Simulation summary

Calculations on Ba4Bi2O [P2_1/m] with DFT-r2SCAN yield a calculated largest spacing between adjacent energy levels near the Fermi level of 0.897 eV and a calculated HOMO-LUMO energy gap ΔEHL of 0.897 eV.
Calculations on a (11-20) slab of V3Cr4 [R3m] (10.1 Å thin film) with DFT-HSE06 (remark: doubtful: it includes the strain energy of another functional's geometry) yield a surface energy σ of 3.38 J/m2.
With optB88-vdW, we obtain for CaAg6In6 [C2/m] a DOS within ~0.4 eV of EF of 0.344 states/eV per atom.
Calculations on a (0001) slab of D019 TiCo3 (8.2 Å thin film) with BEEF-vdW (remark: doubtful) yield a DOS within ~0.2 eV of EF of 1.026 states/eV per atom, a spin polarization P close to the Fermi level of -56.79 % and a maximum site-projected spin moment of 1.343 μ_B.
With MS-B86bl, we obtain for an oxygen dopant on a nitrogen site (site 2 of 2) in Mo4N3 [Imm2] (with 11.1% oxygen) a DOS within ~0.4 eV of EF of 0.416 states/eV per atom.
With WC, we obtain for a tin dopant on a selenium site in Ag3NO3Se [R3c] (1 out of 4) (remark: doubtful: it includes the strain energy of another functional's geometry) a substitution energy of -1.89 eV.
With DFT-HSE06, we obtain for the neutral carbon vacancy in Ca2NiC2 [P-3m1] (30-atom supercell, referenced to the pure elements) (remark: doubtful: it includes the strain energy of another functional's geometry) a formation energy E_f of 1.81 eV.
With MS-B86bl, we obtain for the neutral copper vacancy (site 1 of 4) in Au2Cu4Sn3Bi3 [P3m1] (periodic cell with 36 atoms) a DOS within ~0.4 eV of EF of 0.417 states/eV per atom.
With SCAN, we obtain for MnBeSe2 [P-4m2] a net magnetization of 1.25 μB per atom.
With r2SCAN+SOC, we obtain for a magnesium dopant on a zinc site in hexagonal ZnTe [P6_3mc] (1 out of 18) (remark: doubtful: it includes the strain energy of another functional's geometry) a substitution energy of -0.88 eV.
With SevenNet-0 (machine-learned potential), we obtain for Zr2PdSi2 [Immm] (remark: without LO-TO splitting) a top zone-centre optical mode of 425 cm⁻¹.
Calculations on Sr5N2Se2 [C2/m] with DFT (LDA) yield a calculated band gap of 0.61 eV.
Calculations on a lead dopant on an antimony site in SbAsTe3 [C2/m] (1 out of 6) with r2SCAN+rVV10 yield a substitution energy of -0.19 eV.
With optB88-vdW, we obtain for a hafnium dopant on a zirconium site (site 4 of 4) in Zr4VCN4 [Cm] (1 out of 12) (remark: doubtful: it includes the strain energy of another functional's geometry) a substitution energy of 0.09 eV.
With BEEF-vdW, we obtain for the neutral scandium vacancy (next to 4 Pt and 12 Zn) in Sc3Pt2Zn9 [C2/m] (periodic cell with 28 atoms) a DOS within ~0.4 eV of EF of 0.514 states/eV per atom.
With DFT (LDA), we obtain for an iron dopant on a nickel site in Rb2CdNiF6 [Fm-3m] (1 out of 4) (remark: not the ground state) a total spin moment per cell of 10 μ_B and a maximum site-projected spin moment of 3.803 μ_B.
Calculations on a (010) slab of BaPdIn [C2/m] (7.1 Å thin film) with DFT-HSE06 yield a WF of 2.86 eV.
Calculations on a nitrogen dopant on an oxygen site (2-fold site) in LuSeO3Cl [Pnma] (1 out of 12) with WC yield a calculated largest spacing between adjacent energy levels near the Fermi level of 3.122 eV and a calculated HOMO-LUMO energy gap ΔEHL of 0.588 eV.
With DFT-r2SCAN, we obtain for Y substituting for La in KLaS2 [R-3m] (1 in 7) a substitution energy of 0.13 eV.
Calculations on the (100) surface of Fe3Ni7 [C2/m] (12.4 Å film) with DFT-r2SCAN yield a DOS within ~0.2 eV of EF of 0.693 states/eV per atom, a spin polarization P close to the Fermi level of -54.24 % and a maximum site-projected spin moment of 3.362 μ_B.
With WC, we obtain for the neutral barium vacancy (site 1 of 2) in Ba3RuCu2O9 [P-3m1] (periodic cell with 30 atoms) a DOS within ~0.4 eV of EF of 0.665 states/eV per atom, a total spin moment per cell of 0.001 μ_B and a maximum site-projected spin moment of 0.000 μ_B.
With vdW-DF-C09, we obtain for a (101) slab of MgZr2Au3 (t_film ≈ 12 Å, surface ∥ parent {301}_tet, Cu replacing the outermost Au) a DOS within ~0.2 eV of EF of 0.798 states/eV per atom.
Calculations on a (11-20) slab of GdPtP [P-6m2] (10.3 Å thin film) with DFT-PBEsol yield a net magnetization of 2.34 μB per atom.
With DFT-r2SCAN, we obtain for Al2SnTe [I-42d] (remark: doubtful) a me* of 0.33 m_0.